compound & space group & method & linear thermal expansion coefficient αa at 300 K [ppm/K] & αb (300 K) [ppm/K] & linear thermal expansion coefficient along the c axis at 300 K [ppm/K] & measured \\
\hline
orthorhombic CaGe2O5 & Pbam & r²SCAN & 11.2 & 2.9 & 7.0 & - \\
orthorhombic titanium boride (Ti3B4) & Immm & r²SCAN & 4.9 & 6.4 & 5.3 & - \\
Sr2MnGe2O7 & P-421m & r²SCAN+U & 10.4 & 10.4 & 16.9 & - \\
α-TeO2 & P41212 & r²SCAN & 19.4 & 19.4 & 7.4 & linear thermal expansion coefficient 5.5 10⁻⁶/K (paratellurite, single crystal, along c, 293 K) \\
ScAl7N8 & Cm & r²SCAN & 2.5 & 3.3 & 3.1 & - \\
monoclinic yttrium aluminum nitride (YAl7N8) & Cm & r²SCAN & 2.9 & 3.5 & 3.4 & - \\
1T-PtS2 & - & r²SCAN+rVV10 & 2.7 & 2.7 & 28.0 & linear thermal expansion coefficient 37 10⁻⁶/K (Cd(OH)2 type, powder, along c, 293 to 523 K, high-temperature X-ray diffraction) \\
rhombohedral Ni3TeO6 & R3 & r²SCAN+U & 7.0 & 7.0 & 8.5 & - \\
rhombohedral Ba2SrTeO6 & R-3 & r²SCAN & -0.7 & -0.7 & 30.0 & - \\
ordered inverse spinel Zn2SnO4 & P4122 & r²SCAN & 7.0 & 7.0 & 7.4 & - \\
tetragonal titanium oxide (Ti4O5) & I4/m & r²SCAN+U & 7.9 & 7.9 & 5.2 & - \\
MnP-type PtGe & Pnma & r²SCAN & 10.0 & 9.4 & 16.3 & - \\
tetragonal copper mercury oxide (Cu2HgO4) & I41/a & r²SCAN & 12.7 & 12.7 & 2.4 & - \\
SrSc2S4 & Pnma & r²SCAN & 13.2 & 11.1 & 9.5 & - \\
hexagonal LaPdIn intermetallic & P-62m & r²SCAN & 18.2 & 18.2 & 7.0 & - \\
tetragonal Ba4In2Te2S5 & P4/mbm & r²SCAN+rVV10 & 18.2 & 18.2 & 11.3 & - \\